Calculated properties

When ZrO2 in the monoclinic P21/c phase with cation-site fractions of 3.12% Ga and 3.12% Sc and a compensating O-site vacancy fraction of 1.56% (σ = 0, single SQS configuration, Zr30GaScO63) is calculated with r2SCAN+rVV10 (remark: not checked against measurements), the min(apc, bpc, cpc) is 5.134 angstrom, the middle pseudocubic lattice parameter is 5.213 angstrom and the longest pseudocubic axis is 5.282 angstrom.
We ran DFT (LDA) on polar orthorhombic (Pca21) HfO2 with Ca on 3.12% of the cation sites and compensating vacancies on 1.56% of the O sites (clamped to the polar phase's (111) plane at +1% biaxial strain, in its own lowest orientation, one quasi-random Hf31CaO63 cell) (remark: not checked against measurements) and found that its min(apc, bpc, cpc) is 5.004 angstrom, its middle pseudocubic lattice parameter is 5.031 angstrom and its longest pseudocubic axis is 5.207 angstrom.
When monoclinic P21/c Hf0.5Zr0.5O2 with 3.12% cation-site Ba doping and 1.56% of O sites vacant for charge compensation (σ = 0, single SQS configuration, Zr16Hf15BaO63) is calculated with r2SCAN+rVV10 (remark: not checked against measurements), the min(apc, bpc, cpc) is 5.108 angstrom, the middle pseudocubic lattice parameter is 5.235 angstrom and the longest pseudocubic axis is 5.281 angstrom.
We ran r2SCAN+rVV10 on monoclinic (P21/c) Hf0.5Zr0.5O2 with Gd on 6.25% of the cation sites and Ta on 6.25% of the cation sites (stress-free, one quasi-random Hf14Zr14Gd2Ta2O64 cell) (remark: not checked against measurements) and found that its min(apc, bpc, cpc) is 5.122 angstrom, its middle pseudocubic lattice parameter is 5.223 angstrom and its longest pseudocubic axis is 5.281 angstrom.
When Pca2₁ HfO2 with 3.12% Ba on cation sites, compensated by vacancies on 1.56% of O sites (+3% biaxial strain relative to the polar phase's (001) plane, lowest-energy orientation for this phase, one Hf31BaO63 SQS cell) is calculated with r2SCAN+rVV10 (remark: not checked against measurements), the min(apc, bpc, cpc) is 4.944 angstrom, the middle pseudocubic lattice parameter is 5.170 angstrom and the longest pseudocubic axis is 5.410 angstrom.
We ran r2SCAN+rVV10 on antipolar orthorhombic Pbca Hf0.5Zr0.5O2 with an yttrium cation fraction of 6.25% and a compensating oxygen-vacancy concentration of 1.56% of O sites (+1% biaxial strain relative to the polar phase's (001) plane, lowest-energy orientation for this phase, one Hf15Zr15Y2O63 SQS cell) (remark: not checked against measurements) and found that its min(apc, bpc, cpc) is 4.996 angstrom, its middle pseudocubic lattice parameter is 5.105 angstrom and its longest pseudocubic axis is 5.315 angstrom.
When monoclinic P21/c Hf0.5Zr0.5O2 with 6.25% cation-site La doping and 1.56% of O sites vacant for charge compensation (+2% biaxial strain relative to the polar phase's (001) plane, lowest-energy orientation for this phase, one Hf15Zr15La2O63 SQS cell) is calculated with DFT-r2SCAN (remark: not checked against measurements), the min(apc, bpc, cpc) is 5.177 angstrom, the middle pseudocubic lattice parameter is 5.179 angstrom and the longest pseudocubic axis is 5.404 angstrom.
When monoclinic P21/c Hf0.5Zr0.5O2 with 3.12% cation-site Ba doping and 1.56% of O sites vacant for charge compensation (0% biaxial strain relative to the polar phase's (001) plane, lowest-energy orientation for this phase, one Zr16Hf15BaO63 SQS cell) is calculated with DFT-r2SCAN (remark: not checked against measurements), the min(apc, bpc, cpc) is 5.054 angstrom, the middle pseudocubic lattice parameter is 5.288 angstrom and the longest pseudocubic axis is 5.302 angstrom.
When monoclinic P21/c ZrO2 with 3.12% cation-site Sr doping and 1.56% of O sites vacant for charge compensation (+1% biaxial strain relative to the polar phase's (001) plane, lowest-energy orientation for this phase, one Zr31SrO63 SQS cell) is calculated with DFT (LDA) (remark: not checked against measurements), the min(apc, bpc, cpc) is 5.071 angstrom, the middle pseudocubic lattice parameter is 5.210 angstrom and the longest pseudocubic axis is 5.275 angstrom.
We ran r2SCAN+rVV10 on t-phase Hf0.5Zr0.5O2 (P42/nmc) with 6.25% Mg (cation-site basis) and 3.12% compensating O vacancies (O-site basis) (σ = 0, single SQS configuration, Hf15Zr15Mg2O62) (remark: not checked against measurements) and found that its min(apc, bpc, cpc) is 5.065 angstrom, its middle pseudocubic lattice parameter is 5.070 angstrom and its longest pseudocubic axis is 5.148 angstrom.
We ran DFT-HSE06 on ZrO2 in the monoclinic P21/c phase with cation-site fractions of 6.25% La and 6.25% Gd and a compensating O-site vacancy fraction of 3.12% (σ = 0, single SQS configuration, Zr28La2Gd2O62) (remark: not checked against measurements) and found that its min(apc, bpc, cpc) is 5.203 angstrom, its middle pseudocubic lattice parameter is 5.246 angstrom and its longest pseudocubic axis is 5.344 angstrom.
We ran r2SCAN+rVV10 on V/N co-doped Hf0.5Zr0.5O2 (antipolar o-phase, Pbca, 6.25% V on cation sites, 3.12% N on anion sites) (σ = 0, single SQS configuration, Hf15Zr15V2O62N2) (remark: not checked against measurements) and found that its min(apc, bpc, cpc) is 4.993 angstrom, its middle pseudocubic lattice parameter is 5.055 angstrom and its longest pseudocubic axis is 5.222 angstrom.
We ran DFT-PBEsol on t-phase ZrO2 (P42/nmc) with 3.12% Be (cation-site basis) and 1.56% compensating O vacancies (O-site basis) (σ = 0, single SQS configuration, Zr31BeO63) (remark: not checked against measurements) and found that its min(apc, bpc, cpc) is 5.066 angstrom, its middle pseudocubic lattice parameter is 5.068 angstrom and its longest pseudocubic axis is 5.170 angstrom.
When t-phase HfO2 (P42/nmc) with 12.5% Dy (cation-site basis) and 3.12% compensating O vacancies (O-site basis) (σ = 0, single SQS configuration, Hf28Dy4O62) is calculated with DFT (LDA) (remark: not checked against measurements; the tetragonal cell is distorted, and is tetragonal only on average), the min(apc, bpc, cpc) is 5.056 angstrom, the middle pseudocubic lattice parameter is 5.058 angstrom and the longest pseudocubic axis is 5.074 angstrom.
When ZrO2 (Pca2₁) doped with Ti at 6.25% of the cation sublattice (-1% biaxial strain relative to the polar phase's (001) plane, lowest-energy orientation for this phase, one Zr30Ti2O64 SQS cell) is calculated with DFT-r2SCAN (remark: not checked against measurements), the min(apc, bpc, cpc) is 5.002 angstrom, the middle pseudocubic lattice parameter is 5.110 angstrom and the longest pseudocubic axis is 5.235 angstrom.
We ran DFT-r2SCAN on tetragonal (P42/nmc) ZrO2 with Ge on 3.12% of the cation sites and uncompensated vacancies on 1.56% of the O sites (stress-free, one quasi-random Zr31GeO63 cell) (remark: not checked against measurements) and found that its min(apc, bpc, cpc) is 5.091 angstrom, its middle pseudocubic lattice parameter is 5.092 angstrom and its longest pseudocubic axis is 5.225 angstrom.
We ran DFT-r2SCAN on monoclinic (P21/c) Hf0.5Zr0.5O2 (clamped to the polar phase's (101) plane at -2% biaxial strain, in its own lowest orientation, one quasi-random Hf16Zr16O64 cell) (remark: not checked against measurements; the monoclinic phase is strongly distorted) and found that its min(apc, bpc, cpc) is 4.950 angstrom, its middle pseudocubic lattice parameter is 5.206 angstrom and its longest pseudocubic axis is 5.500 angstrom.
When tetragonal HfO2 in P42/nmc with Gd at 6.25% and Ce at 3.12% of the cation sites and O vacancies at 1.56% of the O sites for charge neutrality (σ = 0, single SQS configuration, Hf29Gd2CeO63) is calculated with DFT-PBEsol (remark: not checked against measurements), the min(apc, bpc, cpc) is 5.088 angstrom, the middle pseudocubic lattice parameter is 5.105 angstrom and the longest pseudocubic axis is 5.157 angstrom.
When ZrO2 in the monoclinic P21/c phase with cation-site fractions of 12.5% La and 6.25% Ti and a compensating O-site vacancy fraction of 3.12% (σ = 0, single SQS configuration, Zr26La4Ti2O62) is calculated with DFT-r2SCAN (remark: not checked against measurements), the min(apc, bpc, cpc) is 5.199 angstrom, the middle pseudocubic lattice parameter is 5.237 angstrom and the longest pseudocubic axis is 5.382 angstrom.
When non-polar orthorhombic (Pbcn) Hf0.5Zr0.5O2 with Ce on 6.25% of the cation sites (clamped to the polar phase's (001) plane at -2% biaxial strain, in its own lowest orientation, one quasi-random Hf15Zr15Ce2O64 cell) is calculated with DFT-PBEsol (remark: not checked against measurements), the min(apc, bpc, cpc) is 4.960 angstrom, the middle pseudocubic lattice parameter is 5.155 angstrom and the longest pseudocubic axis is 5.715 angstrom.
When tetragonal (P42/nmc) HfO2 with La on 6.25% of the cation sites and compensating vacancies on 1.56% of the O sites (clamped to the polar phase's (001) plane at -3% biaxial strain, in its own lowest orientation, one quasi-random Hf30La2O63 cell) is calculated with DFT (LDA) (remark: not checked against measurements; the tetragonal cell is distorted, and is tetragonal only on average), the min(apc, bpc, cpc) is 4.853 angstrom, the middle pseudocubic lattice parameter is 5.055 angstrom and the longest pseudocubic axis is 5.159 angstrom.
We ran DFT-HSE06 on Hf0.5Zr0.5O2 in the monoclinic P21/c phase with cation-site fractions of 6.25% Al and 6.25% Y and a compensating O-site vacancy fraction of 3.12% (σ = 0, single SQS configuration, Hf14Zr14Al2Y2O62) (remark: not checked against measurements) and found that its min(apc, bpc, cpc) is 5.165 angstrom, its middle pseudocubic lattice parameter is 5.171 angstrom and its longest pseudocubic axis is 5.309 angstrom.
We ran DFT-r2SCAN on tetragonal (P42/nmc) Hf0.5Zr0.5O2:Y,H with Y at a cation-site fraction of 3.12% and H at an anion-site fraction of 1.56% (σ = 0, single SQS configuration, Zr16Hf15YO63H) (remark: not checked against measurements) and found that its min(apc, bpc, cpc) is 5.082 angstrom, its middle pseudocubic lattice parameter is 5.084 angstrom and its longest pseudocubic axis is 5.217 angstrom.
When antipolar orthorhombic (Pbca) ZrO2 with Y on 6.25% of the cation sites and compensating vacancies on 1.56% of the O sites (stress-free, one quasi-random Zr30Y2O63 cell) is calculated with DFT (LDA), the min(apc, bpc, cpc) is 5.003 angstrom, the middle pseudocubic lattice parameter is 5.059 angstrom and the longest pseudocubic axis is 5.220 angstrom.
We ran DFT-PBEsol on antipolar orthorhombic Pbca Hf0.5Zr0.5O2 with a scandium cation fraction of 6.25% and a compensating oxygen-vacancy concentration of 1.56% of O sites (-1% biaxial strain relative to the polar phase's (001) plane, lowest-energy orientation for this phase, one Hf15Zr15Sc2O63 SQS cell) (remark: not checked against measurements) and found that its min(apc, bpc, cpc) is 4.984 angstrom, its middle pseudocubic lattice parameter is 5.094 angstrom and its longest pseudocubic axis is 5.181 angstrom.
When monoclinic P21/c Hf0.5Zr0.5O2 with 3.12% cation-site Mg doping and 1.56% of O sites vacant for charge compensation (+3% biaxial strain relative to the polar phase's (001) plane, lowest-energy orientation for this phase, one Zr16Hf15MgO63 SQS cell) is calculated with DFT-PBEsol (remark: not checked against measurements), the min(apc, bpc, cpc) is 5.092 angstrom, the middle pseudocubic lattice parameter is 5.184 angstrom and the longest pseudocubic axis is 5.391 angstrom.
When tetragonal (P42/nmc) ZrO2 with Y on 9.38% of the cation sites and V on 9.38% of the cation sites (stress-free, one quasi-random Zr26Y3V3O64 cell) is calculated with r2SCAN+rVV10 (remark: not checked against measurements), the min(apc, bpc, cpc) is 5.096 angstrom, the middle pseudocubic lattice parameter is 5.120 angstrom and the longest pseudocubic axis is 5.202 angstrom.
When t-phase ZrO2 (P42/nmc) with 18.8% Al (cation-site basis) and 4.69% compensating O vacancies (O-site basis) (σ = 0, single SQS configuration, Zr26Al6O61) is calculated with DFT-HSE06 (remark: not checked against measurements; the tetragonal cell is distorted, and is tetragonal only on average), the min(apc, bpc, cpc) is 5.007 angstrom, the middle pseudocubic lattice parameter is 5.065 angstrom and the longest pseudocubic axis is 5.176 angstrom.
We ran DFT-r2SCAN on non-polar orthorhombic (Pbcn) Hf0.5Zr0.5O2 with Ta on 3.12% of the cation sites and N on 1.56% of the anion sites (stress-free, one quasi-random Zr16Hf15TaO63N cell) (remark: not checked against measurements) and found that its min(apc, bpc, cpc) is 4.943 angstrom, its middle pseudocubic lattice parameter is 5.223 angstrom and its longest pseudocubic axis is 5.732 angstrom.
We ran r2SCAN+rVV10 on ZrO2 (polar orthorhombic, No. 29) doped with Y and Ta on 6.25% and 6.25% of the cation sites respectively (+2% biaxial strain relative to the polar phase's (001) plane, lowest-energy orientation for this phase, one Zr28Y2Ta2O64 SQS cell) (remark: not checked against measurements) and found that its min(apc, bpc, cpc) is 5.009 angstrom, its middle pseudocubic lattice parameter is 5.170 angstrom and its longest pseudocubic axis is 5.379 angstrom.
We ran DFT-PBEsol on monoclinic HfO2 (P21/c) (-3% biaxial strain relative to the polar phase's (111) plane, lowest-energy orientation for this phase) (remark: not checked against measurements; the monoclinic phase is strongly distorted) and found that its min(apc, bpc, cpc) is 5.007 angstrom, its middle pseudocubic lattice parameter is 5.127 angstrom and its longest pseudocubic axis is 5.326 angstrom.
When Pb:Hf0.5Zr0.5O2 in the non-polar Pbcn phase, with Pb on 3.12% of cation sites and compensating V_O on 1.56% of O sites (σ = 0, single SQS configuration, Zr16Hf15PbO63) is calculated with r2SCAN+rVV10 (remark: not checked against measurements), the min(apc, bpc, cpc) is 4.977 angstrom, the middle pseudocubic lattice parameter is 5.200 angstrom and the longest pseudocubic axis is 5.657 angstrom.